Calculated properties

At the r2SCAN level, MgPd6In5 (Cmmm) shows a formation enthalpy of -0.62 eV atom⁻¹.